First-principles data

r2SCAN predicts that MnCoRhGe (space group F-43m) has a calculated density of 9.39 g/cc, a cohesive energy E$_c$ of 4.74 eV/atom and a DOS at the Fermi level of 0.27 per eV per atom.
rev-vdW-DF2 predicts that Ti$_2$WS$_8$ (space group Pm) has a calculated density of 4.31 g/cc.
r²SCAN+rVV10 gives Na$_3$PO$_4$ (space group I$\bar{4}$2m) a calculated density of 2.55 g/cc, an energy above the convex hull of competing phases of 45 meV per atom and a cohesive energy E$_c$ of 4.65 eV/atom. In the lab, Na3PO4 (P-421c) shows a cohesive energy of 3550.7 kJ/mol (enthalpy of atomisation at 298 K).
r²SCAN+rVV10 gives ordered Ba$_{0.5}$Ca$_{0.5}$O$_2$ (space group C2/m) a calculated density of 4.76 g/cc, an energy above the convex hull of competing phases of 64 meV per atom and a cohesive energy E$_c$ of 4.77 eV/atom.
r2SCAN predicts that PdH (space group Fm-3m) has a calculated density of 10.34 g/cc, an energy above the convex hull of competing phases of 51 meV per atom, a cohesive energy E$_c$ of 3.28 eV/atom and a DOS at the Fermi level of 0.22 per eV per atom. As measured, it has a cohesive energy of 3.29 eV per atom.
PBEsol predicts that ordered RaSr$_{0.5}$Ca$_{0.5}$ (space group F$\bar{4}$3m) has a calculated density of 4.42 g/cc and a DOS at the Fermi level of 1.60 per eV per atom.
r2SCAN predicts that Mg$_2$CdF$_6$ (space group P$\bar{3}$1m) has a calculated density of 4.16 g/cc, an energy above the convex hull of competing phases of 27 meV per atom and a cohesive energy E$_c$ of 4.45 eV/atom.
r2SCAN predicts that B$_2$O$_3$ (space group Imm2) has a calculated density of 3.14 g/cc and a cohesive energy E$_c$ of 6.66 eV/atom. Experimentally, B2O3 (amorphous) has a density of 1.81 g/cm³ (quenched glass). Experimentally, B2O3 (phase not stated) has a cohesive energy of 754.43 kcal/mol, or 6.5431 eV per atom (single crystal, atomization enthalpy at 298.15 K).
PBE predicts that NbCO$_4$ (space group Cmm2) has a calculated density of 2.94 g/cc, an energy above the convex hull of competing phases of 50 meV per atom and a cohesive energy E$_c$ of 6.57 eV/atom.
r2SCAN predicts that ScMgIrPt (space group F$\bar{4}$3m) has a calculated density of 11.83 g/cc, an energy above the convex hull of competing phases of 59 meV per atom, a cohesive energy E$_c$ of 5.59 eV/atom and a DOS at the Fermi level of 0.26 per eV per atom.
r2SCAN predicts that LaNi2Al5 (space group Immm) has a calculated density of 4.78 g/cc, a cohesive energy E$_c$ of 4.54 eV/atom and a DOS at the Fermi level of 0.312 per eV per atom.
r2SCAN gives florenskyite (TiFeP) a calculated density of 6.12 g/cc, a cohesive energy E$_c$ of 5.22 eV/atom and a DOS at the Fermi level of 0.455 per eV per atom.
r2SCAN gives Li$_3$VSe$_4$ (space group P$\bar{4}$3m) a calculated density of 2.76 g/cc, an energy above the convex hull of competing phases of 14 meV per atom and a cohesive energy E$_c$ of 3.55 eV/atom.
rev-vdW-DF2 gives defect chalcopyrite CdAl$_2$Se$_4$ a calculated density of 4.44 g/cc and an energy above the convex hull of competing phases of -37 meV per atom. Measurements on it find a density of 4.54 g/cm³ (defect chalcopyrite).
LAK gives CuBeP (space group F$\bar{4}$3m) a calculated density of 4.44 g/cc.
r²SCAN+rVV10 predicts that HgZnGeSe$_4$ (space group I$\bar{4}$) has a calculated density of 6.00 g/cc and a cohesive energy E$_c$ of 2.90 eV/atom.
r2SCAN gives LiMg$_2$ (space group I4/mmm) a calculated density of 1.48 g/cc, an energy above the convex hull of competing phases of -10 meV per atom, a cohesive energy E$_c$ of 1.72 eV/atom and a DOS at the Fermi level of 0.30 per eV per atom.
PBEsol predicts that La$_5$Mg (space group Cmmm) has a calculated density of 6.18 g/cc and a DOS at the Fermi level of 1.33 per eV per atom.
r2SCAN predicts that Na$_2$Pb$_2$O$_3$ (space group R32) has a calculated density of 6.45 g/cc and a cohesive energy E$_c$ of 3.65 eV/atom.
rev-vdW-DF2 predicts that InTeI (space group P21/c) has a calculated density of 5.25 g/cc and an energy above the convex hull of competing phases of -27 meV per atom. Measurements on it find a density of 5.07 g/cm³ (monoclinic, experimental density, not X-ray).
r2SCAN predicts that TlBiO$_2$ (space group Pm) has a calculated density of 8.78 g/cc, an energy above the convex hull of competing phases of 30 meV per atom and a cohesive energy E$_c$ of 3.55 eV/atom.
r2SCAN gives La$_3$ZnBr$_3$ (space group Pm$\bar{3}$m) a calculated density of 5.20 g/cc, an energy above the convex hull of competing phases of -41 meV per atom, a cohesive energy E$_c$ of 3.95 eV/atom and a DOS at the Fermi level of 0.24 per eV per atom.
r2SCAN gives K3Ca2Cu2 (space group P-6m2) a calculated density of 1.77 g/cc, an energy above the convex hull of competing phases of 44 meV per atom, a cohesive energy E$_c$ of 2.09 eV/atom and a DOS at the Fermi level of 0.61 per eV per atom.
r2SCAN gives A15 Zr$_3$Au a calculated density of 9.35 g/cc, an energy above the convex hull of competing phases of -37 meV per atom, a cohesive energy E$_c$ of 5.50 eV/atom and a DOS at the Fermi level of 0.92 per eV per atom.
r2SCAN predicts that RuBeSi (space group I4mm) has a calculated density of 6.88 g/cc, an energy above the convex hull of competing phases of 55 meV per atom, a cohesive energy E$_c$ of 5.51 eV/atom and a DOS at the Fermi level of 0.01 per eV per atom.
r²SCAN+rVV10 gives Tl$_2$CaS$_2$ (space group R$\bar{3}$m) a calculated density of 6.22 g/cc and a cohesive energy E$_c$ of 3.85 eV/atom.
r2SCAN gives LiAgNb2O6 (space group R3) a calculated density of 5.65 g/cc, an energy above the convex hull of competing phases of 31 meV per atom and a cohesive energy E$_c$ of 5.85 eV/atom.
r2SCAN gives CuScS$_2$ (space group R$\bar{3}$m) a calculated density of 3.30 g/cc and a cohesive energy E$_c$ of 4.86 eV/atom.
r2SCAN predicts that LaPtSb (space group P6$_3$mc) has a calculated density of 9.90 g/cc, an energy above the convex hull of competing phases of -98 meV per atom, a cohesive energy E$_c$ of 5.39 eV/atom and a DOS at the Fermi level of 0.20 per eV per atom.
r2SCAN predicts that calcite-type ScBO3 (space group R-3c) has a calculated density of 3.44 g/cc, an energy above the convex hull of competing phases of -18 meV per atom and a cohesive energy E$_c$ of 7.02 eV/atom. Experiment gives it a density of 3.45 g/cm³ (calcite type).
r²SCAN+rVV10 predicts that ZrCl (space group P4/nmm) has a calculated density of 4.42 g/cc, a cohesive energy E$_c$ of 4.60 eV/atom and a DOS at the Fermi level of 0.383 per eV per atom.
r2SCAN gives CaTl$_2$In (space group P4/mmm) a calculated density of 8.56 g/cc, an energy above the convex hull of competing phases of 49 meV per atom, a cohesive energy E$_c$ of 2.48 eV/atom and a DOS at the Fermi level of 0.47 per eV per atom.